First-principles data

When LiVPtZn in F-43m, No. 216 is calculated with DFT-r2SCAN, the volume is 13.4 Å³ per atom.